Calculated properties

| crystal | case | method | remark | ¹H isotropic hyperfine parameter a [MHz] | principal ¹H hyperfine coupling constant of least magnitude [MHz] | second-strongest principal hyperfine coupling to the hydrogen-1 nucleus [MHz] | principal value of A(¹H) with the largest magnitude [MHz] |
|---|---|---|---|---|---|---|---|
| non-crystalline InGaZnO4 | H atom (neighbours Zn at 1.71 Å (which has 4 O), In at 2.21 Å (5 O); nearest O at 2.57 and 2.63 Å) with the most spin in its sphere at interstitial H (charge 0; as H on metal; nearest metals Zn at 1.7 Å, In at 2.2 Å, Ga at 2.7 Å, Ga at 3.1 Å and Ga at 3.2 Å) | HSE06 on r2SCAN geometries | a learned potential made the glass; the structure isn't a minimum in HSE06; this form is never the stable one in HSE06 | 816 | 812 | 814 | 820 |